DFT results

compound, system, method, remark, result
"hydroxylated monoclinic HfO2(001), with 7.6 bridging OH per nm²", "O atom (in C9H21O3Ti; bonded to C and Ti; one of 2 alike) of the adsorbed product of the step O-H* + Ti(OiPr)4 → O-Ti(OiPr)3* + iPrOH, coverage 0.95 per nm²", PBEsol ΔSCF on r2SCAN+rVV10 geometries, "its lab check passed, but had no case like this; the product may have lower forms", "O 1s BE (vs. E_vac of the adsorbate-free surface, one-point calibration to experiment) 535.98 eV; binding energy offset of the oxygen 1s photoemission peak from the substrate's own peak 0.57 eV"
α-cristobalite SiO₂(101) with 4.9 Q³ silanols/nm², "O atom (in a molecule with no bond to the surface; bonded to H and C; accepting an H bond from O, donating an H bond to O; one of 2 alike) of intact adsorbed ethylene glycol, coverage 0.61 per nm²", PBEsol ΔSCF on r2SCAN+rVV10 geometries, "its lab check passed, but had no case like this", "O 1s BE (vs. E_vac of the adsorbate-free surface, one-point calibration to experiment) 539.07 eV; binding energy offset of the oxygen 1s photoemission peak from the substrate's own peak 1.12 eV"
wurtzite ZnO(101̄0) fluorinated to 11.9 F/nm², "surface O atom (bonded to 3 Zn; 2.7 Å below the adsorbate-free surface's top heavy atom) beside intact adsorbed iPrOH, coverage 0.75 per nm²", r2SCAN ΔSCF on r2SCAN+rVV10 geometries, "its lab check passed, but had no case like this; the surface is metastable, as it has a lower form; a bond of the surface opens", "O 1s BE (vs. E_vac of the adsorbate-free surface, one-point calibration to experiment) 536.57 eV; binding energy offset of the oxygen 1s photoemission peak from the substrate's own peak -0.60 eV; O 1s BE shift from the substrate line (initial-state part only) -0.84 eV; final-state contribution to the O 1s core-level shift relative to the substrate peak 0.24 eV"
TiN(001)/monoclinic HfO₂(010)/TiN(001) capacitor, O atom (bonded to 3 Hf at 2.02 to 2.13 Å; 2.7 Å from the defect's centre; 4.5 Å into the monoclinic HfO2(010) from the electrode's outer plane) at interstitial C (2.1 Å into the monoclinic HfO2(010) from the electrode's outer plane) in a stack, PBEsol ΔSCF on r2SCAN geometries, "atoms' shifts narrowly missed their lab check; one small model of the interface; the stack has a lower, rebuilt form; includes a wider rearrangement of the stack; atoms move off their sites; the oxide's binding energies are probably too high", "O 1s XPS peak position in binding energy (E_F = 0, calibrated to one measured peak) 530.64 eV"
"hydroxylated monoclinic ZrO2(-111), with 4.5 bridging OH per nm²", "O atom (bonded to C and Si; one of 3 alike) of intact adsorbed (3-aminopropyl)triethoxysilane, coverage 0.75 per nm²", PBEsol ΔSCF on r2SCAN+rVV10 geometries, "its lab check passed, but had no case like this; a bond of the surface opens", "O 1s BE (vs. E_vac of the adsorbate-free surface, one-point calibration to experiment) 537.66 eV; binding energy offset of the oxygen 1s photoemission peak from the substrate's own peak 2.84 eV"
"fluorine-terminated anatase TiO₂(101) (5.2 terminal F/nm², 5.2 bridging F/nm²)", "O atom (bonded to H and C; donating an H bond to F) of intact adsorbed HCOOH, coverage 0.86 per nm²", r2SCAN ΔSCF on r2SCAN+rVV10 geometries, "its lab check passed, but had no case like this", "O 1s BE (vs. E_vac of the adsorbate-free surface, one-point calibration to experiment) 540.91 eV; binding energy offset of the oxygen 1s photoemission peak from the substrate's own peak 3.57 eV; O 1s BE shift from the substrate line (initial-state part only) 1.14 eV; final-state contribution to the O 1s core-level shift relative to the substrate peak 2.43 eV"
hydroxylated α-Al₂O₃(0001) surface with 15.3 bridging OH groups per nm², "surface O atom (bonded to H and 2 Al, and to Ga of the adsorbate; donating 2 H bonds to O; level with the adsorbate-free surface's top heavy atom; one of 3 alike) beside the adsorbed product of the step O-H* + Ga2Cl6 → O-Ga2Cl5* + HCl, coverage 0.73 per nm²", HSE06 ΔSCF on r2SCAN+rVV10 geometries, "its lab check passed, but had no case like this; the product may have lower forms", "O 1s BE (vs. E_vac of the adsorbate-free surface, one-point calibration to experiment) 536.15 eV; binding energy offset of the oxygen 1s photoemission peak from the substrate's own peak 1.99 eV"
bare rutile-phase SnO₂ (110) substrate, "surface O atom (bonded to 2 Sn, and to Mo of the adsorbate; 0.2 Å above the adsorbate-free surface's top heavy atom) beside reacted MoF6 (split into F5Mo (on O and Sn) and F (on Sn)), coverage 0.78 per nm²", PBEsol ΔSCF on r2SCAN+rVV10 geometries, "its lab check passed, but had no case like this; other products may be lower; less sure, as electrons probably drifted into a level that the hole pulls down", "O 1s BE (vs. E_vac of the adsorbate-free surface, one-point calibration to experiment) 538.09 eV; binding energy offset of the oxygen 1s photoemission peak from the substrate's own peak 1.26 eV"
adsorbate-free Al (111) facet, "O atom (in CO; bonded to C) of the adsorbed product of the step Ni(CO)4 → Ni(CO)3* + CO*, coverage 0.91 per nm²", RPBE ΔSCF on r2SCAN+rVV10 geometries, "its lab check passed, but had no case like this; the product may have lower forms", "O 1s core-level binding energy (CLBE, Fermi-level reference, aligned to one measured peak) 532.45 eV"
"bare Si0.5Ge0.5(100), with buckled dimers (p(2×2))", "O atom (in OH; bonded to H, and to Si of the surface) of reacted H2O2 (split into OH (on Ge and Si) and OH (on Si)), coverage 0.82 per nm²", HSE06 ΔSCF on r2SCAN+rVV10 geometries, one random arrangement of the alloy; other products may be lower, "O 1s BE (vs. E_vac of the adsorbate-free surface, one-point calibration to experiment) 537.05 eV"
bare Mo(110), "O atom (bonded to C; one of 3 alike) of intact adsorbed Cr(CO)6, coverage 0.89 per nm²", PBEsol ΔSCF on r2SCAN+rVV10 geometries, "its lab check passed, but had no case like this; a charge-transfer final state, so the main line may lie higher", "O 1s core-level binding energy (CLBE, Fermi-level reference, aligned to one measured peak) 532.77 eV"
"hydroxylated bixbyite In2O3(111), with 3.4 bridging OH per nm²", "O atom (in C5H7O2; bonded to C, and to In of the surface; one of 2 alike) of reacted acetylacetone (enol) (split into C5H7O2 (on In) and H (on O)), coverage 0.56 per nm²", PBEsol ΔSCF on r2SCAN+rVV10 geometries, other products may be lower, "O 1s BE (vs. E_vac of the adsorbate-free surface, one-point calibration to experiment) 535.91 eV; binding energy offset of the oxygen 1s photoemission peak from the substrate's own peak 1.86 eV"
hydroxylated (0001) surface of hexagonal La₂O₃ with 10.0 OH groups per nm², "O atom (bonded to H and C, and to La of the surface; donating an H bond to O) of intact adsorbed acetylacetone (enol), coverage 0.83 per nm²", HSE06 ΔSCF on r2SCAN+rVV10 geometries, "its lab check passed, but had no case like this; one of several forms of this termination; the surface is metastable, as it has a lower form; at best metastable, as a reacted form is lower; a bond of the surface opens; a little less sure, as it converged slowly", "O 1s BE (vs. E_vac of the adsorbate-free surface, one-point calibration to experiment) 535.62 eV"
clean (001) face of TiSi₂ in the C54 structure, "O atom (bonded to C; O-C 1.15 Å; one of 2 alike) of intact adsorbed Mo(CO)6, coverage 0.64 per nm²", RPBE ΔSCF on r2SCAN+rVV10 geometries, "its lab check passed, but had no case like this; the thin slab distorts; the surface is metastable, as it has a lower form; at best metastable, as a reacted form is lower; a charge-transfer final state, so the main line may lie higher", "O 1s core-level binding energy (CLBE, Fermi-level reference, aligned to one measured peak) 532.65 eV"
"clean, distorted cubic TaN(100) surface", "O atom (bonded to C and Al, and to Ta of the surface) of intact adsorbed AlMe2(OiPr), coverage 0.65 per nm²", PBEsol ΔSCF on r2SCAN+rVV10 geometries, "its lab check passed, but had no case like this; the thin slab distorts; the surface is metastable, as it has a lower form; the slab is probably too thin, so it may be 0.4 eV off", "O 1s core-level binding energy (CLBE, Fermi-level reference, aligned to one measured peak) 532.74 eV"
am-InGaZnO₄ with a surface OH concentration of 6.9 per nm², "surface O atom (bonded to H and 2 Zn, and to Pt of the adsorbate; donating an H bond to O; 0.1 Å below the adsorbate-free surface's top heavy atom) beside intact adsorbed Pt(MeCp)Me3, coverage 0.86 per nm²", r2SCAN ΔSCF on r2SCAN+rVV10 geometries, "its lab check passed, but had no case like this; one small patch, and a learned potential made the glass; the surface is metastable, as it has a lower form; partly dissociated, with a bond stretched by over 18%; a bond of the surface opens", "O 1s BE (vs. E_vac of the adsorbate-free surface, one-point calibration to experiment) 536.27 eV; binding energy offset of the oxygen 1s photoemission peak from the substrate's own peak 1.73 eV; O 1s BE shift from the substrate line (initial-state part only) 1.00 eV; final-state contribution to the O 1s core-level shift relative to the substrate peak 0.73 eV"
adsorbate-free Ni (111) facet, "O atom (in ClMoO2; bonded to Mo, and to Ni of the surface) of reacted MoO2Cl2 (split into ClMoO2 (on Ni) and Cl (on Ni)), coverage 1.20 per nm²", r2SCAN ΔSCF on r2SCAN+rVV10 geometries, "its lab check passed, but had no case like this; other products may be lower", "O 1s core-level binding energy (CLBE, Fermi-level reference, aligned to one measured peak) 530.06 eV"
bare β-Si3N4(0001), "O atom (bonded to C and Ti, and to Si of the surface; one of 2 alike) of intact adsorbed Ti(OiPr)4, coverage 0.67 per nm²", HSE06 ΔSCF on r2SCAN+rVV10 geometries, "its lab check passed, but had no case like this; the surface is metastable, as it has a lower form", "O 1s BE (vs. E_vac of the adsorbate-free surface, one-point calibration to experiment) 538.38 eV"
adsorbate-free Cu (111) facet, "O atom (bonded to C; O-C 1.16 Å; one of 3 alike) of intact adsorbed Ni(CO)4, coverage 1.14 per nm²", PBEsol ΔSCF on r2SCAN+rVV10 geometries, "its lab check passed, but had no case like this", "O 1s core-level binding energy (CLBE, Fermi-level reference, aligned to one measured peak) 531.90 eV"
monoclinic HfO₂(010) sandwiched between Pt(111) electrodes, added O atom (bonded to 1 Pt at 2.00 Å and 2 Hf at 2.06 to 2.07 Å; 1.9 Å into the monoclinic HfO2(010) from the electrode's outer plane) at interstitial O (1.9 Å into the monoclinic HfO2(010) from the electrode's outer plane) in a stack, r2SCAN ΔSCF, atoms' shifts narrowly missed their lab check; one small model of the interface; the oxide's binding energies are probably too high, "O 1s XPS peak position in binding energy (E_F = 0, calibrated to one measured peak) 529.38 eV"
m-ZrO₂(010) with TiN(001) top and bottom electrodes and 5.5 additional O atoms per nm², O atom (bonded to 3 Zr at 2.09 to 2.11 Å; 2.8 Å from the defect's centre; 4.7 Å into the monoclinic ZrO2(010) from the electrode's outer plane) at interstitial O (4.3 Å into the monoclinic ZrO2(010) from the electrode's outer plane) in a stack, LAK ΔSCF on r2SCAN geometries, atoms' shifts narrowly missed their lab check; one small model of the interface; includes a wider rearrangement of the stack; the oxide's binding energies are probably too high, "O 1s XPS peak position in binding energy (E_F = 0, calibrated to one measured peak) 530.22 eV"